reactant complex of the gas-phase oxygen transfer Cu(acac) + N2O → CuO(acac) + N2, singlet; acac: acetylacetonate by ωB97X-D3(BJ) → entropy change from the isolated reactants at 298 K and 1 bar -135.3 J/(mol K), length of the shorter additional bond between the reactants (Cu-N) 1.89 Å, Cu-N Mayer bond index for the shorter of the additional bonds between the reactant fragments 0.40, length of the longer additional bond between the reactants (Cu-N) 3.01 Å, MBO(Cu–N) for the longer additional inter-reactant bond 0.12, overall charge on the first reactant's atoms by Hirshfeld (stockholder) partitioning -0.05 e